compound & symmetry & case & theory & remark & result \\
\hline
4H-SiC & P63mc & Sb on C's site, 4H polytype, hexagonal (h) C site, charge +1, no free-carrier scattering, 1e20 defects/cm³ & HSE06 (partly with r2SCAN force constants) + T-matrix and Boltzmann transport & the same calculation in r2SCAN missed its lab check on dopants that give free carriers; the defect's scattering is probably a little low; from a small supercell, whose images affect the defect strongly & mean phonon scattering rate at 2 THz due solely to defect-induced IFC changes 0.097 ns⁻¹; mean phonon scattering rate at 3 THz due solely to defect-induced IFC changes 0.51 ns⁻¹; mean phonon scattering rate at 4 THz due solely to defect-induced IFC changes 1.8 ns⁻¹; mean phonon scattering rate at 6 THz due solely to defect-induced IFC changes 15 ns⁻¹; mean phonon scattering rate at 8 THz due solely to defect-induced IFC changes 170 ns⁻¹; mean phonon scattering rate at 12 THz due solely to defect-induced IFC changes 89 ns⁻¹ \\
a-InGaZnO (In:Ga:Zn = 3:1:2) & - & O atom (bonded to 2 In and 2 Zn; 2.84 Å from the defect) at an O vacancy holding one H (charge +1; as H on metal; the missing O was bonded to 3 In and 1 Zn; nearest metals Zn at 1.7 Å, In at 2.2 Å, In at 2.5 Å, In at 2.6 Å and In at 3.4 Å) & HSE06 on r2SCAN geometries & such values missed their lab check; a learned potential made the glass; includes a lasting rearrangement of the glass; the sign means little, as η is near 1 & ¹⁷O quadrupolar coupling constant C_Q 1.49 MHz \\
Ru(0001) (clean surface) & - & reaction triazole → C2H3N3* (with its ring open; triazole = 1,2,4-triazole), surface cell area 1.01 nm², p = 10 Pa & transition-state theory on optB88-vdW//r2SCAN+rVV10 & r2SCAN+rVV10 missed its lab check on sticking probabilities; with estimated vibrations & log k (base 10, k in s⁻¹) for the surface reaction from the adsorbed state at 250 °C 9.8 \\
gas-phase DEA reaction SnBrI + e⁻ → SnI⁻ + Br & - & - & CCSD(T)//ωB97X-D3(BJ) & not checked against measurements & thermochemical reaction threshold ΔE(0 K) 1.70 eV \\
XeF2 on Si0.5Ge0.5(100) with mixed Si–Ge dimers, OH on the Si end and H on the Ge end, on alternate sides of the row & - & intact molecule, surface coverage 0.82 nm^-2 & r2SCAN+rVV10 & one random arrangement of the alloy; at best metastable, as a reacted form is lower in r2SCAN+rVV10 & net charge of the adsorbed species by Bader partitioning -0.01 e; VL shift upon adsorption 0.13 eV \\
Pd2Si & P-62m & N migration by the interstitial mechanism, at the highest saddle for diffusion in three dimensions, N next to 2 Si and 3 Pd & r²SCAN & rough, from a coarse k-mesh & defect relaxation volume 13.4 Å^3 \\
BPSG (Si28B6P4O75 model, Si:B:P = 14:3:2) & - & one Ar atom, at one cell's bottleneck, in a ring of 5 Si, 1 B, 1 P and 7 O atoms, centred 2.24 Å from the nearest atom of the undisturbed glass, closest contact Ar to B 2.65 Å & PBE0-D3(BJ) on r2SCAN+rVV10 geometries & not checked against measurements; the glass is a bond-switching model & permeation activation energy E_P (maximum along the most favorable pathway through the glass, measured from the free gas) 1.00 eV; diffusion activation energy E_D (maximum along the most favourable pathway through the glass, measured from the most stable site) 1.18 eV \\
(0001) surface of β-Si3N4 bearing 6.0 NH2 and 6.0 NH per square nanometer & - & band of the scissor of NH2 bonded to Hf and Si (one mode per cell) at the reacting site after the step N-H* + Hf(NEtMe)4 → N-Hf(NEtMe)3* + HNEtMe, supercell cross-section 1.5 nm² & r2SCAN+rVV10 & not checked against measurements; the product may have lower forms & I_IR per cell (E ⊥ surface) 7.6 km/mol \\
the gas-phase dissociative ionization e⁻ + Ga(NH2)2 → Ga(NH2)⁺ + NH2 + 2 e⁻ & - & - & PBE0-D3(BJ)//ωB97X-D3(BJ) & not checked against measurements & thermochemical reaction threshold ΔE(0 K) 10.08 eV \\
H2 adsorbed at the Ni-terminated (100) face of δ-Ni2Si, with axes b < a < c & - & - & detailed balance with unit sticking on RPBE//rev-vdW-DF2 & the same calculation in rev-vdW-DF2 missed its lab check on binding energies & log10(k_d/s⁻¹) for desorption at 200 °C 11.2; log10(k_d/s⁻¹) for desorption at 300 °C 11.8; log10(k_d/s⁻¹) for desorption at 400 °C 12.1 \\
amorphous InGaZnO4 of low density (5.24 g/cm³) & - & Ga atom (neighbours O at 1.83, 1.83 and 1.88 Å; H at 1.59 Å; nearest metal Zn at 3.06 Å; 1.59 Å from the defect) at an O vacancy holding two H (charge 0; as two H on metals; the missing O was bonded to 2 Ga and 2 Zn; nearest metals Ga at 1.8 Å, Zn at 2.1 Å, Ga at 2.7 Å, Zn at 2.7 Å and Zn at 3.6 Å) & r²SCAN & such values missed their lab check; a learned potential made the glass; includes a lasting rearrangement of the glass & C_Q(⁷¹Ga) 17.2 MHz; electric field gradient asymmetry parameter 0.79 \\
single In atom on free-standing pristine h-BN monolayer & - & - & r2SCAN+rVV10 & this method missed its lab check & maximum binding energy over all sites, relative to the free atom (positive = bound) 0.32 eV; ΔE_TS for atom permeation, referenced to the gas-phase atom 8.69 eV; energy at the most stable site relative to bulk In 2.32 eV; saddle-point energy for In permeation through the sheet, relative to bulk In 11.33 eV \\